Q: What does PW6B95-D3(BJ)//ωB97X-D3(BJ) give for the gas-phase ligand exchange RhCp(CO)2 + AlCl3 → RhCl(CO)2 + AlCpCl2 (remark: not checked against measurements)?
A: The reaction enthalpy ΔHr (298 K) is 140.6 kJ/mol.

Task: estimate the CCSD(T)//PBE0-D3(BJ) result for the gas-phase reaction Si(NMe2)3(NiPr2) → Si(NHiPr)(NMe2)3 + propene (remark: not checked against measurements).
Answer: ΔrH(298 K) 47.4 kJ/mol

Task: estimate the PBE0-D3(BJ) result for the gas-phase reaction ZrCp2Me2 + NH3 → ZrCpMe2(NH2) + CpH (remark: not checked against measurements).
Answer: ΔrH(298 K) 109.9 kJ/mol and reaction entropy ΔSr (298 K, 1 bar) 59 J/(mol K)

Task: estimate the PBE0-D3(BJ)//ωB97X-D3(BJ) result for the gas-phase ligand exchange Nb((CH3)3CN)(N(CH3)2)3 + SiH2Cl2 → Nb((CH3)3CN)(N(CH3)2)2Cl + SiH2ClN(CH3)2 (remark: not checked against measurements).
Answer: reaction enthalpy ΔHr (298 K) -78.9 kJ/mol

Task: estimate the ωB97M-V//PBE0-D3(BJ) result for the gas-phase reaction Hf(CH3O)(MeCp)2(CH3) → Hf(CH3O)(MeCp)(CH3) + MeCp (remark: not checked against measurements).
Answer: heat of reaction, ΔH, at 298 K 397.7 kJ/mol

Task: estimate the r²SCAN-D4//ωB97X-D3(BJ) result for the vapor-phase ligand metathesis of Si(CH3)4 with BH3 giving SiH(CH3)3 and BH2CH3 (remark: not checked against measurements).
Answer: reaction enthalpy ΔHr (298 K) -12.6 kJ/mol

Q: What does PBE0-D3(BJ) give for the gas-phase reaction AlH2F → AlH + HF (remark: not checked against measurements)?
A: The ΔrH(298 K) is 294.6 kJ/mol and the reaction entropy ΔSr (298 K, 1 bar) is 120 J/(mol K).

Task: estimate the PBE0-D3(BJ) result for the gas-phase reaction Zn(OMe)2 + H2S → Zn(OMe)(SH) + MeOH (remark: not checked against measurements).
Answer: ΔrH(298 K) -68.9 kJ/mol and reaction entropy ΔSr (298 K, 1 bar) 16 J/(mol K)